First-principles data

| compound | system | method | remark | phonon frequency f_50 at 50% of the accumulated κph [THz] | phonon mean free path (MFP) at which cumulative κ reaches 50% of the total [nm] |
|---|---|---|---|---|---|
| beta-trisilicon tetranitride | phosphorus-on-nitrogen substitution (PN), 6h N site, q = -2, P off-site, no free-carrier scattering, 1×10²⁰ cm⁻³, 300 K, RTA | r2SCAN + T-matrix and Boltzmann transport | this method missed its lab check on dopants that give free carriers; the defect's scattering is probably a little low; this method makes the pure crystal's conductivity far too high | 2.6 | 520 |
| baddeleyite-type hafnium(IV) oxide | phosphorus-on-oxygen substitution (PO), O_3c site, defect charge +1, P relaxed to an interstitial-like position next to the vacated site, n_def = 1×10²⁰ cm⁻³, T = 300 K, single-mode RTA without scattering by free carriers | PBEsol (partly with r2SCAN force constants) + T-matrix and Boltzmann transport | the same calculation in r2SCAN missed its lab check on dopants that give free carriers; the defect's scattering is probably a little low; the host's anharmonic force constants fit less well than usual | 2.1 | 34 |